DFT results

According to r2SCAN on HSE06 geometries, Al on Si's site next to a vacancy of N in Si2N2O in Cmc21 (charge +1, spin 1/2, about C1 symmetry, nucleus: O with 2 Si at 1.59 to 1.67 Å, 3.65 Å from the atom with the most spin) (remark: this charge is never the stable one; not fully relaxed; in a test radical the isotropic part was over 25% off the all-electron value) has an isotropic ¹⁷O hyperfine coupling a of -45.5 MHz and an axial ¹⁷O hyperfine coupling b (A∥ = a + 2b) of -4.97 MHz.
According to DFT-HSE06, As_O in monoclinic ZrO₂ (charge +2, spin 1/2, on the O site with 3 Zr at a mean 2.09 Å, about C1 symmetry, nucleus: O with 4 Zr at 2.05 to 2.34 Å, 2.57 Å from the atom with the most spin) (remark: this charge is never the stable one) has an isotropic ¹⁷O hyperfine coupling a of -13.6 MHz, an axial ¹⁷O hyperfine coupling b (A∥ = a + 2b) of -3.61 MHz, a quadrupole coupling eQVzz/h of ¹⁷O of -1.31 MHz, a field-gradient asymmetry η of 0.58, a net spin on the atom (in its Voronoi cell) of 0.026 electrons and a net s spin on the atom (in its PAW sphere) of 0.002 electrons.
According to PBEsol on HSE06 geometries, Hᵢ-F_O in α-Al₂O₃ (charge +1, spin 1/2, about C1 symmetry, nucleus: O with 4 Al at 1.86 to 2.00 Å and 1 H at 2.00 Å, 2.0 Å from the atom with the most spin) (remark: this charge is never the stable one) has an isotropic ¹⁷O hyperfine coupling a of -45.0 MHz, an axial ¹⁷O hyperfine coupling b (A∥ = a + 2b) of -12.4 MHz, a quadrupole coupling eQVzz/h of ¹⁷O of 2.03 MHz and a net spin on the atom (in its Voronoi cell) of 0.072 electrons.
At the PBEsol on HSE06 geometries level, Sn on In's site next to a vacancy of In in bixbyite In2O3 in Ia-3 (charge -1, spin 1/2, on the In site with 6 O at a mean 2.18 Å and the In site with 6 O at a mean 2.19 Å, about C1 symmetry, nucleus: O with 3 In at 2.20 to 2.28 Å, with the most spin) (remark: this charge is never the stable one) shows an isotropic ¹⁷O hyperfine coupling a of -24.8 MHz, an axial ¹⁷O hyperfine coupling b (A∥ = a + 2b) of -84.1 MHz, a quadrupole coupling eQVzz/h of ¹⁷O of -7.82 MHz and a net spin on the atom (in its Voronoi cell) of 0.584 electrons.
According to DFT-HSE06, N on O's site in MgO in Fm-3m (charge 0, spin 1/2, about D3d symmetry, nucleus: O with 6 Mg at 2.08 to 2.11 Å, 3.01 Å from the atom with the most spin, mean of 6 alike) has an isotropic ¹⁷O hyperfine coupling a of 1.65 MHz, an axial ¹⁷O hyperfine coupling b (A∥ = a + 2b) of -0.12 MHz, a quadrupole coupling eQVzz/h of ¹⁷O of 0.37 MHz, a field-gradient asymmetry η of 0.54, a net spin on the atom (in its Voronoi cell) of -0.002 electrons and a net p spin on the atom (in its PAW sphere) of -0.001 electrons.
According to PBEsol on HSE06 geometries, Cr_Si in α-quartz SiO₂ (charge +1, spin 1/2, about C2 symmetry, nucleus: O with 2 Si at 1.60 to 1.62 Å, 3.54 Å from the atom with the most spin, mean of 2 alike) has an isotropic ¹⁷O hyperfine coupling a of -2.30 MHz, an axial ¹⁷O hyperfine coupling b (A∥ = a + 2b) of -0.62 MHz, a quadrupole coupling eQVzz/h of ¹⁷O of -5.07 MHz and a net spin on the atom (in its Voronoi cell) of 0.002 electrons.
According to DD-PBE0 on HSE06 geometries, Va_Zn-In_Zn in wurtzite ZnO in P6₃mc, no. 186 (charge 0, spin 1/2, about C1 symmetry, nucleus: O with 4 Zn at 1.96 to 1.98 Å, 3.0 Å from the atom with the most spin) has an isotropic ¹⁷O hyperfine coupling a of -4.07 MHz, an axial ¹⁷O hyperfine coupling b (A∥ = a + 2b) of -6.10 MHz, a quadrupole coupling eQVzz/h of ¹⁷O of -0.50 MHz and a net spin on the atom (in its Voronoi cell) of 0.033 electrons.
According to PBEsol on HSE06 geometries, Au_Hf in monoclinic HfO₂ (charge -2, spin 1/2, about C1 symmetry, nucleus: O with 2 Hf at 1.99 to 2.06 Å and 1 Au at 2.08 Å, 2.08 Å from the atom with the most spin) has an isotropic ¹⁷O hyperfine coupling a of -62.7 MHz, an axial ¹⁷O hyperfine coupling b (A∥ = a + 2b) of -18.1 MHz, a quadrupole coupling eQVzz/h of ¹⁷O of -3.81 MHz and a net spin on the atom (in its Voronoi cell) of 0.117 electrons.